Relaxed structures from a DFT study of a Si vacancy near the interface of SiO2 on relaxed Si0.25Ge0.75(001)

They can include metastable forms and reference structures, such as a clean host or a free molecule. Learned potentials proposed many of the starting structures, and made any amorphous part.

A periodic cell (Ge70H4O72Si65, charge -2, net moment 2 μB), relaxed in r2SCAN:
211
Lattice="11.2212 0 0 0 11.2212 0 0.0683 0.5976 30.4881" pbc="T T T"
O 10.571 5.554 0.103
O 11.141 0.325 0.352
O 3.57 11.13 0.444
Ge 6.675 1.18 0.523
Ge 1.674 7.426 0.52
O 5.373 9.3 0.468
Si 4.802 4.825 0.733
Si 6.684 6.389 0.747
Si 0.972 1.493 0.831
Si 10.086 10.383 0.846
Si 9.635 4.495 0.916
Si 5.885 8.379 1.74
Si 2.765 0.381 1.838
Ge 2.913 5.813 1.9
Ge 5.669 2.943 1.955
Ge 0.096 8.654 1.989
Ge 8.346 0.191 2.057
Ge 11.05 3.038 2.13
Ge 8.313 5.759 2.346
Ge 4.307 7.269 3.309
Ge 1.581 10.039 3.341
Ge 4.171 1.606 3.356
Ge 1.452 4.412 3.362
Ge 7.044 9.825 3.352
Ge 9.709 1.601 3.55
Ge 9.86 7.284 3.46
Ge 7.017 4.197 3.616
Ge 5.596 0.1 4.726
Ge 0.034 0.143 4.788
Si 2.82 3.008 4.789
Ge 5.573 5.75 4.826
Ge 0.023 5.787 4.814
Si 2.916 8.629 4.768
Si 8.475 8.629 4.871
Si 8.435 2.944 5.026
Ge 1.47 7.234 6.149
Ge 7.002 1.493 6.247
Ge 1.418 1.61 6.18
Si 4.176 4.364 6.202
Si 9.86 4.379 6.249
Ge 7.069 7.161 6.189
Si 4.231 9.979 6.179
Si 9.841 10.015 6.231
Ge 2.846 0.168 7.569
Ge 5.601 2.98 7.607
Ge 11.199 2.959 7.649
Ge 8.433 5.718 7.648
Ge 2.817 5.774 7.587
Ge 5.646 8.61 7.569
Ge 11.234 8.597 7.589
Ge 8.501 0.207 7.692
Ge 4.222 1.562 9.041
Ge 1.422 4.369 9.02
Ge 4.226 7.204 8.983
Ge 9.835 7.172 9.03
Ge 1.436 9.993 9.011
Ge 7.046 9.987 9.028
Ge 7.128 4.21 9.13
Ge 9.69 1.79 9.249
Si 2.843 2.996 10.395
Ge 5.622 5.732 10.381
Si 2.852 8.597 10.412
Si 8.435 8.591 10.388
Ge 11.211 11.417 10.422
Ge 5.692 0.21 10.484
Ge 11.177 5.691 10.457
Ge 7.335 1.854 11.451
Si 9.697 4.122 11.551
Ge 1.441 7.148 11.737
Si 4.254 9.969 11.737
Si 9.8 9.971 11.742
Ge 1.468 1.609 11.805
Si 4.216 4.358 11.773
Ge 7.046 7.164 11.767
Ge 5.73 3 13.05
Ge 8.473 5.636 13.042
Ge 11.2 3.039 13.143
Ge 11.177 8.539 13.072
Ge 2.923 11.382 13.143
Ge 8.427 11.442 13.067
Ge 2.821 5.715 13.191
Ge 5.599 8.573 13.173
Ge 1.392 9.954 14.397
Ge 4.377 1.625 14.528
Ge 9.82 7.058 14.5
Ge 7.109 9.952 14.522
Ge 9.838 1.591 14.565
Ge 6.999 4.445 14.608
Ge 4.148 7.184 14.613
Ge 1.433 4.328 14.688
Si 8.428 3.01 15.93
Si 8.511 8.528 15.883
Si 2.667 8.589 15.897
Ge 0.077 11.355 15.92
Si 2.893 2.871 16.007
Ge 5.768 11.368 15.965
Ge 11.242 5.819 16.097
Ge 5.588 5.909 16.102
Ge 3.775 10.373 16.998
Si 2.043 0.862 17.09
Si 10.314 9.509 17.071
Si 0.835 7.83 17.23
Si 7.228 1.553 17.306
Si 4.28 4.293 17.345
Ge 9.895 4.205 17.436
Si 7.068 7.393 17.392
H 10.908 3.174 17.961
O 8.424 0.915 18.288
O 7.746 6.306 18.398
O 6.493 8.553 18.443
Si 5.559 2.665 18.505
O 3.331 5.072 18.501
H 3.963 10.02 18.473
O 9.895 9.933 18.626
O 1.869 0.806 18.766
O 1.024 7.7 18.894
O 4.385 1.595 18.957
Si 8.889 5.492 19.189
Si 9.018 11.079 19.349
O 0.915 5.207 19.65
Si 2.948 1.578 19.689
Si 2.408 4.616 19.745
O 9.954 6.582 19.783
O 2.306 3.035 19.862
O 6.194 3.17 19.922
Si 0.335 6.69 19.948
Si 6.666 9.16 19.929
O 7.726 10.372 20.041
O 9.98 0.605 20.455
O 8.159 4.814 20.491
O 5.226 9.696 20.493
Si 6.713 4.265 20.961
O 5.601 5.441 21.039
O 7.151 8.006 20.988
O 3.207 0.984 21.163
O 2.998 5.119 21.16
O 3.971 7.514 21.266
O 0.681 7.138 21.467
Si 4.234 5.978 21.692
Si 4.431 8.994 21.723
Si 10.573 11.466 21.923
O 3.14 9.828 22.204
O 10.08 9.949 22.164
O 0.962 11.463 22.18
O 6.856 3.515 22.381
Si 2.573 11.348 22.358
Si 6.944 7.992 22.593
O 5.543 8.776 22.915
O 9.918 1.238 23.019
Si 0.515 6.887 23.046
O 6.915 6.48 23.154
O 4.237 5.832 23.308
O 11.04 5.467 23.382
O 8.151 8.69 23.365
Si 9.678 9.136 23.484
O 10.75 7.973 23.703
O 3.108 0.654 23.799
O 1.937 6.99 23.798
Si 6.576 3.064 23.896
O 5.198 2.243 24.057
O 7.725 2.014 24.333
Si 9.336 1.951 24.344
O 9.872 3.451 24.381
Si 3.222 6.303 24.479
Si 10.153 4.996 24.651
Si 7.186 5.93 24.656
O 6.579 4.426 24.796
O 8.787 5.843 24.835
O 9.696 10.05 24.781
Si 4.09 1.387 24.864
O 2.813 5.011 25.345
O 3.94 7.392 25.431
O 9.798 1.205 25.705
O 3.195 2.439 25.695
O 6.535 6.997 25.703
O 4.772 11.588 25.942
O 10.988 5.165 26.016
Si 10.234 10.9 26.002
O 0.628 10.793 26.113
Si 3.23 3.878 26.411
Si 5.195 7.597 26.434
O 5.225 9.165 26.86
O 4.669 4.191 27.071
Si 4.521 10.595 27.22
O 9.594 10.288 27.357
O 2.912 10.449 27.364
Si 1.431 11.043 27.506
O 2.196 3.854 27.626
Si 10.741 5.1 27.607
O 1.331 1.396 27.81
O 5.007 6.714 27.776
O 9.235 5.6 27.95
O 10.951 3.574 28.155
Si 5.248 5.167 28.221
O 6.814 4.776 28.324
O 0.594 6.113 28.284
Si 1.185 2.882 28.406
Si 10.309 9.759 28.712
O 0.647 10.24 28.672
O 5.045 11.17 28.657
O 10.353 8.162 28.883
Si 8.078 5.448 29.074
Si 0.193 7.089 29.529
H 7.416 2.314 29.75
O 4.53 4.973 29.651
O 7.534 6.845 29.737
O 9.5 10.407 29.94
O 1.569 2.849 29.962
O 8.67 4.486 30.253
Si 5.102 11.347 30.307
H 2.736 9.04 30.444

A periodic cell (Ge70H4O72Si65, charge -3, net moment 1 μB), relaxed in r2SCAN:
211
Lattice="11.2212 0 0 0 11.2212 0 0.0683 0.5976 30.4881" pbc="T T T"
O 10.563 5.533 0.085
O 11.149 0.305 0.344
O 3.574 11.113 0.432
Ge 6.686 1.161 0.515
Ge 1.679 7.404 0.517
O 5.377 9.278 0.45
Si 4.808 4.807 0.734
Si 6.688 6.372 0.746
Si 0.979 1.47 0.836
Si 10.095 10.365 0.848
Si 9.636 4.47 0.908
Si 5.885 8.363 1.734
Si 2.773 0.357 1.836
Ge 5.677 2.921 1.948
Ge 2.919 5.794 1.901
Ge 0.103 8.633 1.988
Ge 8.353 0.172 2.055
Ge 11.054 3.019 2.128
Ge 8.316 5.729 2.338
Ge 4.184 1.582 3.348
Ge 4.314 7.252 3.308
Ge 7.046 9.807 3.345
Ge 1.594 10.015 3.338
Ge 1.458 4.389 3.363
Ge 9.865 7.25 3.447
Ge 9.718 1.578 3.551
Ge 7.017 4.174 3.618
Ge 5.601 11.3 4.729
Ge 0.053 0.121 4.787
Si 2.833 2.984 4.779
Ge 5.577 5.732 4.83
Ge 0.03 5.765 4.813
Si 2.925 8.611 4.773
Si 8.477 8.589 4.848
Si 8.436 2.916 5.023
Ge 1.458 1.581 6.176
Si 4.175 4.34 6.204
Si 9.86 4.356 6.241
Ge 1.479 7.209 6.153
Ge 7.07 7.15 6.189
Si 4.239 9.959 6.191
Si 9.853 9.96 6.195
Ge 7.003 1.472 6.254
Ge 2.889 0.162 7.603
Ge 5.576 2.95 7.615
Ge 11.236 2.942 7.61
Ge 8.437 5.71 7.632
Ge 2.82 5.754 7.6
Ge 0.028 8.577 7.591
Ge 5.654 8.599 7.587
Ge 8.481 11.314 7.637
Ge 1.429 4.335 9.034
Ge 4.226 7.191 9.004
Ge 9.83 7.158 9.024
Ge 1.47 9.96 9.019
Ge 4.284 1.515 9.127
Ge 9.785 1.607 9.066
Ge 7.075 4.251 9.082
Ge 7.005 9.995 9.083
Si 2.863 2.98 10.415
Ge 5.598 5.718 10.389
Ge 11.18 5.689 10.449
Si 2.881 8.6 10.427
Si 8.422 8.571 10.38
Ge 11.236 11.37 10.399
Ge 5.928 0.381 10.678
Ge 8.163 2.627 10.687
Si 9.729 4.243 11.732
Ge 1.444 7.148 11.739
Si 4.309 10.028 11.685
Si 9.765 9.979 11.72
Ge 1.457 1.6 11.804
Si 4.252 4.304 11.814
Ge 7.023 7.163 11.776
Ge 5.885 2.878 12.967
Ge 8.325 11.468 13.012
Ge 8.405 5.679 13.145
Ge 11.159 8.557 13.074
Ge 2.944 11.388 13.136
Ge 11.203 3.01 13.195
Ge 2.829 5.7 13.196
Ge 5.567 8.589 13.163
Ge 1.385 9.978 14.384
Ge 4.381 1.692 14.504
Ge 9.798 7.098 14.524
Ge 7.088 9.951 14.524
Ge 9.767 1.579 14.559
Ge 6.9 4.425 14.636
Ge 4.129 7.198 14.62
Ge 1.427 4.333 14.705
Si 8.391 3.03 15.936
Si 8.486 8.545 15.915
Si 2.644 8.608 15.894
Ge 0.056 11.367 15.913
Ge 5.739 11.388 15.949
Si 2.881 2.883 16.025
Ge 11.223 5.833 16.1
Ge 5.556 5.945 16.143
Ge 3.756 10.391 17.001
Si 2.02 0.879 17.098
Si 10.301 9.524 17.082
Si 0.819 7.841 17.234
Si 7.204 1.554 17.304
Ge 9.867 4.22 17.435
Si 4.255 4.315 17.367
Si 7.037 7.412 17.419
H 10.883 3.203 17.984
O 8.396 0.927 18.31
O 7.709 6.329 18.441
Si 5.543 2.678 18.503
O 3.303 5.059 18.55
O 6.488 8.588 18.476
H 3.939 10.031 18.479
O 9.888 9.952 18.644
O 1.843 0.823 18.78
O 1.015 7.696 18.903
O 4.361 1.623 18.977
Si 8.869 5.506 19.195
Si 9.008 11.096 19.36
Si 2.927 1.581 19.704
O 0.889 5.206 19.697
Si 2.38 4.609 19.79
O 9.936 6.595 19.799
O 2.279 3.03 19.943
O 6.199 3.163 19.924
Si 0.317 6.698 19.958
Si 6.665 9.183 19.958
O 7.729 10.39 20.084
O 9.977 0.62 20.467
O 8.155 4.82 20.508
O 5.229 9.716 20.538
Si 6.712 4.257 20.963
O 7.149 8.019 21.012
O 5.588 5.423 21.056
O 3.2 0.949 21.165
O 2.974 5.131 21.201
O 3.983 7.513 21.283
O 0.662 7.164 21.477
Si 4.229 5.974 21.709
Si 4.434 8.991 21.752
Si 10.566 11.462 21.928
O 3.135 9.81 22.243
O 10.057 9.949 22.169
O 0.954 11.441 22.197
O 6.861 3.504 22.385
Si 2.566 11.332 22.367
Si 6.942 7.986 22.613
O 5.542 8.767 22.949
O 9.922 1.235 23.032
Si 0.508 6.901 23.052
O 6.915 6.468 23.159
O 4.242 5.836 23.329
O 11.024 5.484 23.385
O 8.152 8.668 23.397
Si 9.672 9.14 23.497
O 10.76 7.994 23.73
O 3.098 0.656 23.805
O 1.933 6.987 23.802
Si 6.578 3.053 23.896
O 5.197 2.236 24.056
O 7.721 2 24.343
Si 9.334 1.951 24.349
O 9.854 3.457 24.368
Si 3.213 6.298 24.489
Si 10.145 4.998 24.652
Si 7.18 5.919 24.661
O 6.582 4.413 24.801
O 9.68 10.075 24.78
Si 4.088 1.382 24.864
O 8.781 5.844 24.852
O 2.796 5.002 25.346
O 3.921 7.381 25.455
O 9.805 1.219 25.718
O 3.2 2.435 25.7
O 6.522 6.984 25.704
O 4.775 11.58 25.936
O 10.989 5.146 26.013
Si 10.233 10.908 26.006
O 0.627 10.791 26.108
Si 3.228 3.875 26.413
Si 5.189 7.589 26.442
O 5.229 9.159 26.855
O 4.669 4.201 27.059
Si 4.523 10.588 27.216
O 2.913 10.437 27.349
O 9.598 10.287 27.358
Si 1.434 11.034 27.501
O 2.203 3.844 27.635
Si 10.743 5.085 27.606
O 1.339 1.387 27.805
O 5.011 6.713 27.79
O 9.236 5.581 27.942
O 10.957 3.559 28.155
Si 5.251 5.162 28.223
O 6.816 4.765 28.314
O 0.596 6.101 28.274
Si 1.191 2.869 28.412
O 5.046 11.163 28.648
Si 10.315 9.747 28.711
O 0.653 10.228 28.663
O 10.36 8.149 28.869
Si 8.081 5.429 29.071
Si 0.197 7.074 29.525
O 4.532 4.954 29.648
H 7.421 2.281 29.729
O 7.539 6.826 29.732
O 9.507 10.39 29.939
O 1.575 2.83 29.965
O 8.673 4.459 30.24
Si 5.109 11.331 30.303
H 2.737 9.013 30.424

A periodic cell (Ge70H4O72Si65, charge -1, net moment 1 μB), relaxed in r2SCAN:
211
Lattice="11.2212 0 0 0 11.2212 0 0.0683 0.5976 30.4881" pbc="T T T"
O 10.538 5.577 0.119
O 11.108 0.331 0.354
Ge 6.63 1.187 0.53
Ge 1.642 7.435 0.517
O 5.346 9.299 0.467
O 3.542 11.123 0.456
Si 4.771 4.828 0.727
Si 6.659 6.386 0.743
Si 0.943 1.498 0.822
Si 10.054 10.387 0.835
Si 9.609 4.502 0.914
Si 5.857 8.377 1.732
Si 2.727 0.383 1.836
Ge 2.88 5.819 1.891
Ge 8.313 0.2 2.045
Ge 5.621 2.945 1.966
Ge 0.061 8.66 1.987
Ge 11.023 3.044 2.124
Ge 8.282 5.755 2.349
Ge 4.273 7.271 3.301
Ge 7.013 9.833 3.337
Ge 1.544 10.042 3.343
Ge 4.114 1.611 3.368
Ge 1.418 4.42 3.354
Ge 9.677 1.609 3.537
Ge 9.827 7.287 3.457
Ge 6.982 4.194 3.615
Ge 5.552 0.094 4.708
Ge 11.216 0.152 4.785
Si 2.752 3.012 4.804
Ge 5.536 5.747 4.813
Ge 11.22 5.793 4.81
Si 2.883 8.629 4.764
Si 8.439 8.64 4.86
Si 8.406 2.942 5.022
Ge 6.96 1.481 6.218
Ge 1.341 1.611 6.223
Si 4.131 4.368 6.185
Si 9.83 4.386 6.24
Ge 1.446 7.235 6.151
Ge 7.029 7.172 6.162
Si 4.192 9.982 6.172
Si 9.818 10.015 6.223
Ge 2.814 0.175 7.572
Ge 5.558 2.97 7.566
Ge 2.786 5.763 7.59
Ge 8.432 5.766 7.612
Ge 5.603 8.594 7.551
Ge 11.213 8.608 7.587
Ge 8.421 0.165 7.672
Ge 11.108 2.983 7.721
Ge 4.208 1.56 9.032
Ge 7.094 4.249 9.001
Ge 1.402 4.368 9.044
Ge 4.207 7.191 8.978
Ge 9.84 7.178 9.033
Ge 7.014 9.93 9.021
Ge 1.405 10.009 9.012
Ge 9.559 1.703 9.279
Si 2.84 2.986 10.397
Ge 5.649 5.731 10.381
Si 2.845 8.602 10.419
Si 8.436 8.576 10.4
Ge 5.663 11.387 10.446
Ge 11.187 0.207 10.479
Ge 11.195 5.726 10.474
Ge 7.357 1.672 11.463
Ge 9.669 4.124 11.565
Si 4.248 4.339 11.747
Ge 1.479 7.139 11.749
Si 4.26 9.949 11.746
Ge 1.474 1.619 11.832
Ge 7.087 7.131 11.797
Si 9.824 9.926 11.767
Ge 5.809 3.017 13.013
Si 8.501 5.671 13.081
Ge 11.213 8.508 13.095
Ge 2.941 11.372 13.144
Ge 8.49 11.391 13.122
Ge 11.239 3.06 13.19
Ge 2.864 5.694 13.194
Ge 5.622 8.554 13.173
Ge 1.418 9.942 14.41
Ge 4.445 1.604 14.494
Ge 9.838 7.033 14.513
Ge 7.128 9.92 14.539
Ge 9.884 1.592 14.589
Ge 7.075 4.464 14.592
Ge 4.177 7.168 14.616
Ge 1.487 4.32 14.716
Si 8.465 3.011 15.938
Si 8.548 8.517 15.899
Si 2.7 8.577 15.902
Ge 0.113 11.347 15.933
Si 2.97 2.861 15.987
Ge 5.805 11.359 15.962
Ge 0.053 5.804 16.113
Ge 5.627 5.895 16.092
Ge 3.815 10.362 16.99
Si 2.094 0.854 17.077
Si 10.346 9.506 17.086
Si 0.864 7.826 17.238
Si 7.255 1.552 17.304
Si 4.325 4.285 17.348
Si 7.097 7.381 17.4
Ge 9.927 4.194 17.46
H 10.935 3.153 17.972
O 8.455 0.901 18.263
O 7.767 6.281 18.391
O 6.509 8.535 18.442
Si 5.597 2.663 18.522
O 3.35 5.072 18.469
H 4.015 10.025 18.465
O 9.922 9.928 18.634
O 1.913 0.804 18.745
O 1.056 7.706 18.896
O 4.421 1.598 18.971
Si 8.913 5.49 19.206
Si 9.036 11.076 19.348
O 0.937 5.214 19.628
Si 2.974 1.582 19.686
Si 2.429 4.621 19.723
O 2.325 3.039 19.825
O 9.979 6.594 19.766
O 6.257 3.172 19.919
Si 0.359 6.694 19.949
Si 6.676 9.155 19.928
O 7.733 10.372 20.019
O 9.987 0.614 20.449
O 8.188 4.831 20.516
O 5.234 9.692 20.48
Si 6.739 4.271 20.976
O 5.616 5.438 21.032
O 7.164 8.008 20.991
O 3.02 5.118 21.136
O 3.209 0.995 21.163
O 3.986 7.513 21.262
O 0.698 7.135 21.466
Si 4.249 5.977 21.687
Si 4.438 8.997 21.716
Si 10.576 11.473 21.923
O 3.144 9.833 22.186
O 10.074 9.958 22.154
O 0.965 11.463 22.174
O 6.859 3.518 22.392
Si 2.576 11.35 22.355
Si 6.948 7.997 22.597
O 5.55 8.789 22.908
O 9.92 1.247 23.014
Si 0.525 6.896 23.048
O 6.906 6.486 23.16
O 4.237 5.823 23.301
O 11.047 5.478 23.387
O 8.157 8.69 23.369
Si 9.682 9.144 23.479
O 10.761 7.987 23.694
O 3.112 0.653 23.794
O 1.947 7.001 23.795
Si 6.578 3.067 23.909
O 5.198 2.25 24.071
O 7.726 2.015 24.339
Si 9.338 1.96 24.34
O 9.866 3.463 24.369
Si 3.226 6.302 24.474
Si 10.152 5.005 24.648
Si 7.188 5.936 24.662
O 6.584 4.432 24.806
O 8.79 5.857 24.83
O 9.699 10.067 24.769
Si 4.084 1.389 24.866
O 2.806 5.013 25.34
O 3.949 7.387 25.426
O 9.81 1.219 25.702
O 3.179 2.438 25.691
O 6.541 7.001 25.715
O 4.756 11.588 25.948
O 10.98 5.166 26.02
Si 10.232 10.91 25.996
O 0.625 10.792 26.118
Si 3.213 3.877 26.404
Si 5.196 7.598 26.437
O 5.219 9.165 26.869
O 4.651 4.187 27.071
Si 4.507 10.592 27.222
O 9.582 10.299 27.347
O 2.9 10.437 27.377
Si 1.422 11.039 27.512
O 2.178 3.856 27.62
Si 10.724 5.094 27.608
O 1.328 1.391 27.821
O 4.998 6.713 27.779
O 9.217 5.596 27.953
O 10.933 3.568 28.156
Si 5.229 5.165 28.218
O 6.793 4.768 28.333
O 0.571 6.105 28.3
Si 1.171 2.881 28.4
Si 10.289 9.764 28.702
O 0.628 10.241 28.678
O 5.025 11.175 28.662
O 10.328 8.166 28.875
Si 8.058 5.443 29.072
Si 0.161 7.094 29.526
O 4.507 4.972 29.651
O 7.513 6.84 29.741
H 7.365 2.346 29.766
O 9.475 10.406 29.932
O 1.549 2.855 29.962
O 8.65 4.486 30.256
Si 5.071 11.346 30.306
H 2.711 9.052 30.462

A periodic cell (Ge70H4O72Si65, charge -4), relaxed in r2SCAN:
211
Lattice="11.2212 0 0 0 11.2212 0 0.0683 0.5976 30.4881" pbc="T T T"
O 10.541 5.53 0.081
O 11.133 0.307 0.338
O 5.365 9.278 0.445
O 3.555 11.11 0.428
Ge 6.664 1.167 0.516
Ge 1.661 7.406 0.528
Si 4.791 4.809 0.74
Si 6.67 6.374 0.75
Si 0.964 1.469 0.842
Si 9.619 4.468 0.915
Si 10.079 10.369 0.854
Si 5.869 8.366 1.737
Si 2.757 0.353 1.839
Ge 2.902 5.794 1.908
Ge 5.655 2.924 1.957
Ge 0.083 8.637 1.998
Ge 8.333 0.177 2.055
Ge 11.038 3.019 2.133
Ge 8.297 5.728 2.342
Ge 4.3 7.258 3.31
Ge 7.027 9.81 3.348
Ge 1.578 10.018 3.347
Ge 4.162 1.581 3.356
Ge 1.439 4.391 3.372
Ge 9.844 7.249 3.458
Ge 9.697 1.578 3.556
Ge 6.997 4.176 3.627
Ge 5.586 11.306 4.739
Ge 0.032 0.123 4.794
Si 2.81 2.985 4.789
Ge 5.559 5.74 4.84
Ge 0.011 5.765 4.827
Si 2.911 8.614 4.783
Si 8.458 8.594 4.857
Si 8.417 2.917 5.03
Ge 1.427 1.586 6.186
Si 4.156 4.344 6.208
Ge 1.462 7.213 6.162
Ge 7.052 7.16 6.202
Si 4.223 9.968 6.201
Si 9.835 9.962 6.207
Ge 6.986 1.478 6.27
Si 9.835 4.355 6.256
Ge 2.864 0.17 7.607
Ge 11.2 2.936 7.633
Ge 5.556 2.962 7.626
Ge 8.411 5.71 7.644
Ge 2.802 5.758 7.609
Ge 5.643 8.617 7.606
Ge 11.235 8.579 7.606
Ge 8.469 11.319 7.653
Ge 1.402 4.338 9.039
Ge 4.212 7.201 9.009
Ge 9.808 7.159 9.035
Ge 1.456 9.967 9.033
Ge 4.258 1.521 9.127
Ge 9.754 1.601 9.112
Ge 7.061 4.247 9.105
Ge 7.002 10.007 9.115
Si 2.84 2.989 10.412
Ge 5.577 5.725 10.39
Si 2.874 8.605 10.433
Si 8.429 8.581 10.405
Ge 11.212 11.347 10.425
Ge 11.158 5.684 10.457
Ge 5.913 0.42 10.688
Ge 8.099 2.602 10.743
Si 9.713 4.225 11.747
Ge 1.438 7.144 11.749
Si 4.312 10.031 11.695
Ge 1.444 1.597 11.802
Si 4.216 4.322 11.819
Ge 7.016 7.162 11.776
Si 9.76 9.964 11.79
Ge 8.264 0.318 12.89
Ge 5.866 2.896 12.886
Ge 8.402 5.679 13.15
Ge 11.17 8.538 13.075
Ge 2.936 11.387 13.138
Ge 11.187 2.986 13.213
Ge 2.813 5.706 13.193
Ge 5.589 8.603 13.178
Ge 1.384 9.967 14.394
Ge 9.748 1.51 14.534
Ge 4.405 1.695 14.471
Ge 9.808 7.086 14.534
Ge 7.164 9.968 14.488
Ge 6.89 4.397 14.608
Ge 4.137 7.194 14.609
Ge 1.428 4.319 14.699
Si 8.397 3.003 15.904
Si 8.494 8.539 15.92
Si 2.661 8.599 15.895
Ge 0.062 11.37 15.926
Ge 5.767 11.376 15.907
Si 2.896 2.87 16.008
Ge 11.234 5.818 16.105
Ge 5.566 5.932 16.127
Ge 3.786 10.388 16.98
Si 2.04 0.86 17.086
Si 10.318 9.514 17.083
Si 0.834 7.829 17.23
Si 7.207 1.545 17.283
Si 4.261 4.306 17.35
Ge 9.855 4.206 17.419
Si 7.045 7.398 17.409
H 10.862 3.192 17.992
O 8.391 0.915 18.305
Si 5.554 2.675 18.483
O 3.31 5.041 18.547
O 7.692 6.319 18.46
O 6.488 8.575 18.472
H 3.976 10.035 18.46
O 9.897 9.94 18.651
O 1.865 0.805 18.776
O 1.03 7.682 18.906
O 4.38 1.624 18.99
Si 8.868 5.495 19.186
Si 9.007 11.085 19.349
Si 2.939 1.572 19.697
O 0.891 5.188 19.7
Si 2.383 4.593 19.781
O 9.939 6.585 19.789
O 2.278 3.015 19.946
O 6.215 3.174 19.902
Si 0.319 6.683 19.947
Si 6.667 9.173 19.948
O 7.732 10.377 20.085
O 9.971 0.614 20.467
O 8.167 4.822 20.522
O 5.231 9.707 20.538
Si 6.717 4.259 20.95
O 7.145 8.011 21.011
O 5.592 5.425 21.056
O 3.206 0.945 21.166
O 2.977 5.117 21.197
O 3.975 7.507 21.282
O 0.657 7.146 21.474
Si 4.227 5.966 21.7
Si 4.432 8.985 21.745
Si 10.565 11.457 21.921
O 3.134 9.805 22.241
O 10.06 9.944 22.173
O 0.952 11.436 22.193
O 6.843 3.498 22.375
Si 2.565 11.326 22.36
Si 6.938 7.981 22.608
O 5.536 8.758 22.948
O 9.924 1.228 23.033
Si 0.5 6.886 23.045
O 6.913 6.465 23.162
O 4.237 5.829 23.323
O 11.016 5.469 23.389
O 8.145 8.668 23.395
Si 9.668 9.131 23.493
O 10.75 7.977 23.724
O 3.091 0.647 23.805
O 1.921 6.974 23.803
Si 6.568 3.048 23.885
O 5.188 2.232 24.057
Si 9.325 1.942 24.344
O 7.713 1.994 24.328
O 9.846 3.448 24.379
Si 3.207 6.289 24.482
Si 10.137 4.99 24.657
Si 7.173 5.913 24.661
O 6.577 4.406 24.796
O 9.678 10.057 24.784
Si 4.08 1.374 24.862
O 8.774 5.837 24.857
O 2.796 4.992 25.343
O 3.913 7.375 25.448
O 9.785 1.206 25.715
O 3.192 2.426 25.702
O 6.512 6.976 25.706
O 4.768 11.573 25.935
O 10.98 5.143 26.018
Si 10.222 10.899 26.007
O 0.616 10.792 26.108
Si 3.22 3.867 26.414
Si 5.176 7.581 26.44
O 5.214 9.152 26.853
O 4.659 4.19 27.064
Si 4.512 10.583 27.216
O 2.901 10.435 27.343
O 9.587 10.283 27.36
Si 1.423 11.033 27.502
O 2.19 3.84 27.631
Si 10.731 5.083 27.612
O 1.329 1.386 27.805
O 4.993 6.705 27.785
O 9.222 5.577 27.943
O 10.946 3.556 28.155
Si 5.239 5.156 28.227
O 6.805 4.765 28.311
O 0.584 6.099 28.279
Si 1.18 2.868 28.416
O 5.032 11.159 28.646
Si 10.304 9.744 28.716
O 0.642 10.226 28.662
O 10.349 8.146 28.865
Si 8.067 5.429 29.076
Si 0.184 7.074 29.532
O 4.519 4.951 29.65
H 7.39 2.282 29.723
O 7.523 6.825 29.73
O 9.496 10.39 29.939
O 1.564 2.829 29.966
O 8.658 4.457 30.241
Si 5.093 11.333 30.307
H 2.714 9.012 30.419
